Calculated properties

formula; space group; functional; remark; formation energy [eV/atom]; lab value
MgHgZn2S4; P3m1; AM05; -; -0.71; -
monoclinic Al5In2N4As3; Cm, No. 8; MACE-MPA-0 (machine-learned potential); doubtful: it relaxed to a cell whose proportions differ from the given one's by over 8%; -0.59; -
tetragonal BiAgS2; P-4m2, No. 115; r2SCAN+SOC; -; -0.13; BiAgS2 (phase not stated): formation enthalpy -118.6 kJ/mol, or -0.3073 eV/atom (298 K, EMF)
cubic AlRuSr2O6; Fm-3m, No. 225; HSE06; not the ground state; -2.41; -
tetragonal TlBaLiSb2; I-4m2, No. 119; SOGGA11; -; -0.69; -
rhombohedral ScBi3Se3Te3; R3m, No. 160; r2SCAN+rVV10; -; -0.63; -
Sr2MgSbAs; Cmc21; r2SCAN; -; -1.21; -
rhombohedral Ga4CdSb4Te; R3m, No. 160; PBEsol; -; -0.15; -
trigonal MnBaCs2Br6; P-3m1, No. 164; SCAN+rVV10; doubtful: it includes the strain energy of another functional's geometry; -2.04; -
FePTe; P21/c; HSE06; -; -0.09; -
cubic RuIr; Pm-3m, No. 221; RPA@PBEsol; doubtful: it includes the strain energy of another functional's geometry; 0.57; -
orthorhombic Hg2CdZnSeTe3; Pmm2, No. 25; PBEsol; -; -0.29; -
orthorhombic Co5Ta; Cmmm, No. 65; MACE-MPA-0 (machine-learned potential); -; -0.09; -
monoclinic ZnNaRbS2; C2/c, No. 15; BEEF-vdW; -; -1.10; -
cubic PtPd3Ti4Ge4; P-43m, No. 215; BEEF-vdW; -; -0.58; -
trigonal TiZrN2; P-3m1, No. 164; r2SCAN; -; -1.79; -
trigonal RhRbS2; P-3m1, No. 164; vdW-DF-cx; -; -0.98; -
monoclinic AgLi3Ge2O6; P2_1, No. 4; PBEsol; -; -1.64; -
tetragonal CoCdS2; P-4m2, No. 115; rev-vdW-DF2; "not the ground state; doubtful: it relaxed to a cell whose proportions differ from the given one's by over 8%"; -0.09; -
hexagonal AgPdCa2P2; P-6m2, No. 187; PBEsol; -; -0.90; -
SrCa2In3Bi6; C2/m; HSE06; -; -0.43; -
orthorhombic ScY3As3S; Amm2, No. 38; PBEsol; -; -1.70; -
hexagonal K4Na2PBi; P-6m2, No. 187; WC; -; -0.33; -
trigonal HfSc2N3; P-3m1, No. 164; PET-OMat-S (machine-learned potential); -; -1.98; -
monoclinic InTlNa2Br4; P2/m, No. 10; PBEsol; -; -1.22; -
monoclinic Zn3HgS2Se2; Pm, No. 6; AM05; doubtful: it includes the strain energy of another functional's geometry; -0.55; -
Li4Te3S; P1; r2SCAN+D3(BJ)-ATM; doubtful: it includes the strain energy of another functional's geometry; -0.89; -
triclinic InAg; P-1, No. 2; PBEsol+D3(BJ); doubtful: it relaxed to a cell whose proportions differ from the given one's by over 8%; -0.02; -
cubic Pt7Sc; Fm-3m, No. 225; HSE06; -; -0.61; -
trigonal GaB2P3; P3m1, No. 156; PET-OMAD-S (machine-learned potential); doubtful: the cell isn't fully relaxed; -0.22; -
cubic CaNaSb; F-43m, No. 216; LDA; -; -0.80; -
MoCo2Au2; P-3m1; LAK; doubtful: it includes the strain energy of another functional's geometry; 0.31; -